{"formula": "gaseous Mo(CO)5(N2)", "xc": "ωB97M-V//PBE0-D3(BJ)", "ground-state spin multiplicity (2S+1)": 1}